First-principles data

Crystal & Symmetry & Theory & Result & observed \\
\hline
tetragonal Co2 Ga1 Zn1 & I4/mmm & r²SCAN & density 8.92 g cm⁻³; energy relative to the most stable decomposition products 50 meV atom⁻¹; cohesive energy 3.49 eV atom⁻¹; DOS at the Fermi level 0.54 per eV per atom & - \\
monoclinic O4 Sc1 V1 & C2/m & r2SCAN+rVV10 & density 3.37 g cm⁻³; energy relative to the most stable decomposition products 34 meV atom⁻¹; cohesive energy 6.56 eV atom⁻¹ & O4 Sc1 V1 (I41/amd): density = 3.6 g/cm³ \\
orthorhombic Au1 B1 Ta1 Ti1 & Cmcm & GGA-PBEsol & density 13.26 g cm⁻³; energy relative to the most stable decomposition products 33 meV atom⁻¹; DOS at the Fermi level 0.37 per eV per atom & - \\
tetragonal Ca4 Sc1 Sn3 & I4/mcm & r²SCAN & density 3.99 g cm⁻³; energy relative to the most stable decomposition products -10 meV atom⁻¹; cohesive energy 3.55 eV atom⁻¹; DOS at the Fermi level 0.18 per eV per atom & - \\
tetragonal As4 Ga2 Sn1 Zn1 & I$\bar{4}$2m & r2SCAN+rVV10 & density 5.46 g cm⁻³; energy relative to the most stable decomposition products 6 meV atom⁻¹; cohesive energy 3.27 eV atom⁻¹ & - \\
triclinic O16 Sb5 Ta3 & P$\bar{1}$ & GGA-PBEsol & density 7.23 g cm⁻³; energy relative to the most stable decomposition products 2 meV atom⁻¹ & - \\
trigonal Al6 Be8 Ge1 Mg3 N16 Si1 & P3m1 & r²SCAN & density 3.32 g cm⁻³; energy relative to the most stable decomposition products 89 meV atom⁻¹; cohesive energy 5.30 eV atom⁻¹ & - \\
tetragonal B4 Li1 & I4$_1$/amd & r²SCAN & density 1.99 g cm⁻³; energy relative to the most stable decomposition products 261 meV atom⁻¹; cohesive energy 5.24 eV atom⁻¹; DOS at the Fermi level 0.09 per eV per atom & - \\
NiCoTe2 & P-3m1 & r²SCAN & density 8.31 g cm⁻³; energy relative to the most stable decomposition products 114 meV atom⁻¹; cohesive energy 3.54 eV atom⁻¹; DOS at the Fermi level 0.73 per eV per atom & - \\
hexagonal Au2 C2 Si1 Ti4 & P6$_3$/mmc & r²SCAN & density 8.48 g cm⁻³; energy relative to the most stable decomposition products 34 meV atom⁻¹; cohesive energy 5.80 eV atom⁻¹; DOS at the Fermi level 0.40 per eV per atom & - \\
Mn4BBi2 & I4/m & r²SCAN & density 8.66 g cm⁻³; energy relative to the most stable decomposition products 152 meV atom⁻¹; cohesive energy 3.38 eV atom⁻¹; DOS at the Fermi level 0.52 per eV per atom & - \\
Sc2Ge2O7 & Fd-3m & r²SCAN & density 5.20 g cm⁻³; energy relative to the most stable decomposition products -8 meV atom⁻¹; cohesive energy 6.02 eV atom⁻¹ & - \\
monoclinic K1 Nb3 Pb3 Sn2 Ti6 & C2/m & r2SCAN+rVV10 & density 7.48 g cm⁻³; energy relative to the most stable decomposition products 45 meV atom⁻¹; cohesive energy 4.72 eV atom⁻¹; DOS at the Fermi level 0.89 per eV per atom & - \\
cubic Ga3 In2 La3 O12 & Ia$\bar{3}$d & r²SCAN & density 6.39 g cm⁻³; energy relative to the most stable decomposition products -23 meV atom⁻¹; cohesive energy 5.67 eV atom⁻¹ & - \\
cubic In1 Nb1 Ni2 & Fm$\bar{3}$m & r²SCAN & density 9.33 g cm⁻³; energy relative to the most stable decomposition products 51 meV atom⁻¹; cohesive energy 4.74 eV atom⁻¹; DOS at the Fermi level 0.54 per eV per atom & - \\
monoclinic Ir1 O6 Y2 & P2$_1$/c & r²SCAN & density 6.60 g cm⁻³; energy relative to the most stable decomposition products 38 meV atom⁻¹; cohesive energy 6.07 eV atom⁻¹ & - \\
Ag2Ta4O11 & C2/c & r²SCAN & density 8.60 g cm⁻³; energy relative to the most stable decomposition products 37 meV atom⁻¹; cohesive energy 6.61 eV atom⁻¹ & - \\
trigonal As1 K1 O6 Te1 & P$\bar{3}$1c & r²SCAN & density 4.25 g cm⁻³; energy relative to the most stable decomposition products -67 meV atom⁻¹; cohesive energy 3.97 eV atom⁻¹ & - \\
Ni2Pd4Pt3 & Cmmm & r²SCAN & density 14.69 g cm⁻³; energy relative to the most stable decomposition products 0 meV atom⁻¹; cohesive energy 4.84 eV atom⁻¹; DOS at the Fermi level 0.78 per eV per atom & - \\
orthorhombic Ca1 Cs1 H5 Rb2 & Immm & r2SCAN+rVV10 & density 2.80 g cm⁻³; energy relative to the most stable decomposition products 12 meV atom⁻¹; cohesive energy 2.23 eV atom⁻¹ & - \\
rhombohedral Li3 Mo6 Na1 Se8 & R$\bar{3}$ & r²SCAN & density 5.97 g cm⁻³; energy relative to the most stable decomposition products 15 meV atom⁻¹; cohesive energy 4.20 eV atom⁻¹ & - \\
orthorhombic Cu2 K1 Ni1 O6 & Cmcm & r²SCAN & density 3.95 g cm⁻³; energy relative to the most stable decomposition products 75 meV atom⁻¹; cohesive energy 3.86 eV atom⁻¹; DOS at the Fermi level 0.35 per eV per atom & - \\
tetragonal Lu2 N2 S2 V1 & I4$_1$/acd & r²SCAN & density 7.84 g cm⁻³; energy relative to the most stable decomposition products 74 meV atom⁻¹; cohesive energy 5.93 eV atom⁻¹; DOS at the Fermi level 0.11 per eV per atom & - \\
tetragonal As2 Mo2 Ta5 & I4/mmm & r2SCAN+rVV10 & density 13.47 g cm⁻³; energy relative to the most stable decomposition products 54 meV atom⁻¹; cohesive energy 6.94 eV atom⁻¹; DOS at the Fermi level 0.46 per eV per atom & - \\
half-Heusler ZrRuTe & - & r²SCAN & density 8.53 g cm⁻³; cohesive energy 5.58 eV atom⁻¹ & - \\
orthorhombic Ce1 N4 Zr2 & Pnma & r²SCAN & density 6.77 g cm⁻³; energy relative to the most stable decomposition products 52 meV atom⁻¹; cohesive energy 6.64 eV atom⁻¹ & - \\
ScSiS3 & C2/m & r²SCAN & density 2.52 g cm⁻³; energy relative to the most stable decomposition products 46 meV atom⁻¹; cohesive energy 4.91 eV atom⁻¹ & - \\
BaLaPd2 & Pmmn & r²SCAN & density 7.16 g cm⁻³; energy relative to the most stable decomposition products 9 meV atom⁻¹; cohesive energy 4.25 eV atom⁻¹; DOS at the Fermi level 0.73 per eV per atom & - \\
Rb8Zn11GeS16 & C2 & r²SCAN & density 3.75 g cm⁻³; energy relative to the most stable decomposition products 36 meV atom⁻¹; cohesive energy 3.13 eV atom⁻¹ & - \\
Mg38HgS39 & P4 & r²SCAN & density 2.78 g cm⁻³; energy relative to the most stable decomposition products 37 meV atom⁻¹; cohesive energy 3.92 eV atom⁻¹ & - \\
kesterite Cu$_2$BeSnSe$_4$ & - & r2SCAN+rVV10 & density 5.57 g cm⁻³; energy relative to the most stable decomposition products 19 meV atom⁻¹; cohesive energy 3.78 eV atom⁻¹ & - \\
monoclinic Ba1 C24 Ca11 & Pm & r2SCANh & density 2.39 g cm⁻³ & - \\